Formula, Space group, Functional, Result
Sc5Si4, Pnma, r2SCAN meta-GGA, 44 component of the elastic stiffness tensor in Voigt notation 72.2 GPa; 55 component of the elastic stiffness tensor in Voigt notation 58.3 GPa; 66 component of the elastic stiffness tensor in Voigt notation 42.9 GPa
CuPd3Se6, R3, r2SCAN meta-GGA, 11 component of the elastic stiffness tensor in Voigt notation 140 GPa; 12 component of the elastic stiffness tensor in Voigt notation 81.7 GPa; 13 component of the elastic stiffness tensor in Voigt notation 81.6 GPa; 33 component of the elastic stiffness tensor in Voigt notation 107 GPa; 44 component of the elastic stiffness tensor in Voigt notation 25.4 GPa; 14 component of the elastic stiffness tensor in Voigt notation 2.1 GPa
InSn2Se3, I4/mmm, r2SCAN+rVV10, mean Bader atomic volume of indium 21.7 Å³; mean Bader atomic volume of tin 23.2 Å³; mean Bader atomic volume of selenium 29.7 Å³
Y5Mg4Pd2, Pbam, r2SCAN meta-GGA, calculated bandgap energy 0.00 eV
Cs2UOI5, I4mm, r2SCAN+U, V_zz(Cs) 1.24 ×10²¹ V/m²; Cs quadrupolar asymmetry parameter η_Q 0.24; absolute value of the nuclear quadrupole coupling constant of cesium 0.103 MHz; Cs NQR frequency ν_NQR (highest line) 0.022 MHz; V_zz(O) -0.44 ×10²¹ V/m²; O quadrupolar asymmetry parameter η_Q 0.00
EuTiF6, Fm-3m, r2SCAN meta-GGA, E(VB) − E(VB−1) in the spin channel of the valence-band maximum 0.00 eV
Ca3Pd2Pt7, R-3m, r2SCAN meta-GGA, absorptive part ε_2 of the interband dielectric function averaged from 800 to 2500 nm 47
Rb2VO(P2O7), P2_12_12_1, r2SCAN+U, minimum phosphorus–oxygen bond distance d_min 1.49 Å; minimum vanadium–oxygen bond distance d_min 1.60 Å; minimum rubidium–oxygen bond distance d_min 2.80 Å